elementary step Al(CH3)F* + * → Al(CH3)* + F* on Rh(111) / harmonic transition-state theory on rev-vdW-DF2 (remark: this method missed its lab check on barriers) / log10 of the forward rate coefficient in s⁻¹ at 200 °C: -1.8 / log10 of the forward rate coefficient in s⁻¹ at 300 °C: 0.9 / log10 of the forward rate coefficient in s⁻¹ at 400 °C: 2.8 / log10 kb (s⁻¹ per site, unit coverages) at 300 °C: 12.1
elementary step SiH2Br2* + * → SiH2Br* + Br* on Mo(110) / harmonic transition-state theory on r²SCAN+rVV10//rev-vdW-DF2 (remark: the same calculation in rev-vdW-DF2 missed its lab check on barriers; it probably has a faster way to split; further bonds break past the saddle) / log10 of the forward rate coefficient in s⁻¹ at 200 °C: 11.3 / log10 of the forward rate coefficient in s⁻¹ at 300 °C: 11.6 / log10 of the forward rate coefficient in s⁻¹ at 400 °C: 11.8 / log10 kb (s⁻¹ per site, unit coverages) at 300 °C: 1.5 / log10 γ at 300 °C, γ = reaction probability per gas-surface collision: 0.0
the reaction H2* → 2 H* on Al-terminated γ-TiAl(110) / harmonic transition-state theory on r²SCAN+rVV10//rev-vdW-DF2 (remark: the same calculation in rev-vdW-DF2 missed its lab check on barriers; a lower path, on which other bonds change too, may exist; the slab's lower magnetic state isn't used) / log10 of the forward rate coefficient in s⁻¹ at 200 °C: 1.6 / log10 of the forward rate coefficient in s⁻¹ at 300 °C: 3.0 / log10 of the forward rate coefficient in s⁻¹ at 400 °C: 4.0 / log10 kb (s⁻¹ per site, unit coverages) at 300 °C: -4.5 / log10 γ at 300 °C, γ = reaction probability per gas-surface collision: -8.7
surface decomposition of CH3CH* to CH2CH* + H* on the Si termination of tetragonal-phase MoSi2(112) / harmonic transition-state theory on r²SCAN+rVV10//rev-vdW-DF2 (remark: the same calculation in rev-vdW-DF2 missed its lab check on barriers) / log10 of the forward rate coefficient in s⁻¹ at 200 °C: 1.7 / log10 of the forward rate coefficient in s⁻¹ at 300 °C: 3.6 / log10 of the forward rate coefficient in s⁻¹ at 400 °C: 5.0 / log10 kb (s⁻¹ per site, unit coverages) at 300 °C: 2.3
elementary step RuH(PF2)(PF3)2* + * → Ru(PF2)(PF3)2* + H* on Ru(0001) / harmonic transition-state theory on RPBE//rev-vdW-DF2 / log10 of the forward rate coefficient in s⁻¹ at 200 °C: 10.8 / log10 of the forward rate coefficient in s⁻¹ at 300 °C: 11.2 / log10 of the forward rate coefficient in s⁻¹ at 400 °C: 11.6 / log10 kb (s⁻¹ per site, unit coverages) at 300 °C: 11.3
the reaction Al(CH2CHCH2)I* → Al(CH2CHCH2)* + I* on Al/Ir-terminated IrAl(110) / harmonic transition-state theory on RPBE//rev-vdW-DF2 (remark: DFT didn't follow the whole path) / log10 of the forward rate coefficient in s⁻¹ at 200 °C: 8.6 / log10 of the forward rate coefficient in s⁻¹ at 300 °C: 9.5 / log10 of the forward rate coefficient in s⁻¹ at 400 °C: 10.2 / log10 kb (s⁻¹ per site, unit coverages) at 300 °C: 11.4
acac* + CH3OH* → Hacac* + CH3O* on Co(0001), Hacac: acetylacetone (enol), acac: acetylacetonate / harmonic transition-state theory on optB88-vdW//rev-vdW-DF2 (remark: the same calculation in rev-vdW-DF2 missed its lab check on barriers) / log10(kf/s⁻¹) at 200 °C, per site at unit coverages: 9.2 / log10(kf/s⁻¹) at 300 °C, per site at unit coverages: 9.6 / log10(kf/s⁻¹) at 400 °C, per site at unit coverages: 9.9 / log10 kb (s⁻¹ per site, unit coverages) at 300 °C: 9.5
loss of one H atom from adsorbed CH3C to the surface, forming CH2C* and H*, on Si-terminated TiSi2 (C54) (111) / harmonic transition-state theory on optB88-vdW//rev-vdW-DF2 (remark: the same calculation in rev-vdW-DF2 missed its lab check on barriers) / log10 of the forward rate coefficient in s⁻¹ at 200 °C: 6.3 / log10 of the forward rate coefficient in s⁻¹ at 300 °C: 7.3 / log10 of the forward rate coefficient in s⁻¹ at 400 °C: 8.0 / log10 kb (s⁻¹ per site, unit coverages) at 300 °C: 8.8
AlH(CH3)Cl(ads) → AlH(CH3)(ads) + Cl(ads) on Al3Sc(111) with mixed Al/Sc termination / harmonic transition-state theory on r²SCAN+rVV10//rev-vdW-DF2 (remark: the same calculation in rev-vdW-DF2 missed its lab check on barriers) / log10 of the forward rate coefficient in s⁻¹ at 200 °C: 11.3 / log10 of the forward rate coefficient in s⁻¹ at 300 °C: 11.5 / log10 of the forward rate coefficient in s⁻¹ at 400 °C: 11.7 / log10 kb (s⁻¹ per site, unit coverages) at 300 °C: 8.9 / log10 γ at 300 °C, γ = reaction probability per gas-surface collision: 0.0
the reaction MoCl4* + H* → MoCl3* + HCl* on Si-terminated Mo3Si(110) / harmonic transition-state theory on RPBE//rev-vdW-DF2 (remark: the saddle is only one stage's, and another may be higher; DFT didn't follow the whole path) / log10(kf/s⁻¹) at 200 °C, per site at unit coverages: 4.3 / log10(kf/s⁻¹) at 300 °C, per site at unit coverages: 5.9 / log10(kf/s⁻¹) at 400 °C, per site at unit coverages: 7.1 / log10 kb (s⁻¹ per site, unit coverages) at 300 °C: 6.6
the reaction COOH* → COH* + O* on Ir(111) / harmonic transition-state theory on optB88-vdW//rev-vdW-DF2 (remark: the same calculation in rev-vdW-DF2 missed its lab check on barriers) / log10 of the forward rate coefficient in s⁻¹ at 200 °C: -5.6 / log10 of the forward rate coefficient in s⁻¹ at 300 °C: -2.3 / log10 of the forward rate coefficient in s⁻¹ at 400 °C: 0.0 / log10 kb (s⁻¹ per site, unit coverages) at 300 °C: -0.9
cyclo[CH(O)CH2CH2CHCHCH]_ad + O_ad → cyclo[CCHCH(O)CH2CH2CH]_ad + OH_ad on the (110) surface of W / harmonic transition-state theory on r²SCAN+rVV10//rev-vdW-DF2 (remark: the same calculation in rev-vdW-DF2 missed its lab check on barriers) / log10(kf/s⁻¹) at 200 °C, per site at unit coverages: -2.9 / log10(kf/s⁻¹) at 300 °C, per site at unit coverages: -0.1 / log10(kf/s⁻¹) at 400 °C, per site at unit coverages: 1.9 / log10 kb (s⁻¹ per site, unit coverages) at 300 °C: 5.8
reaction Al(N(CH3)2)2Cl* → Al(N(CH3)2)Cl* + N(CH3)2* on Al-terminated θ-CuAl2(001) / harmonic transition-state theory on r²SCAN+rVV10//rev-vdW-DF2 (remark: the same calculation in rev-vdW-DF2 missed its lab check on barriers) / log10 of the forward rate coefficient in s⁻¹ at 200 °C: 6.8 / log10 of the forward rate coefficient in s⁻¹ at 300 °C: 8.0 / log10 of the forward rate coefficient in s⁻¹ at 400 °C: 8.8 / log10 kb (s⁻¹ per site, unit coverages) at 300 °C: 8.8 / log10 γ at 300 °C, γ = reaction probability per gas-surface collision: 0.0
surface reaction SiH2OCH(CH2N(CH3)2)(CH3)(ads) → dmap(ads) + SiH2(ads) on Ni(111), dmap: 1-dimethylamino-2-propoxide / harmonic transition-state theory on r²SCAN+rVV10//rev-vdW-DF2 (remark: the same calculation in rev-vdW-DF2 missed its lab check on barriers) / log10 of the forward rate coefficient in s⁻¹ at 200 °C: 4.6 / log10 of the forward rate coefficient in s⁻¹ at 300 °C: 6.1 / log10 of the forward rate coefficient in s⁻¹ at 400 °C: 7.1 / log10 kb (s⁻¹ per site, unit coverages) at 300 °C: 5.3
elementary step RuH(PF3)4* → RuH(PF3)3* + PF3* on the Ru/Si-terminated (110) surface of RuSi in the CsCl structure type / harmonic transition-state theory on RPBE//rev-vdW-DF2 (remark: no saddle was found on the path) / log10 of the forward rate coefficient in s⁻¹ at 200 °C: 10.8 / log10 of the forward rate coefficient in s⁻¹ at 300 °C: 11.3 / log10 of the forward rate coefficient in s⁻¹ at 400 °C: 11.7 / log10 kb (s⁻¹ per site, unit coverages) at 300 °C: -9.2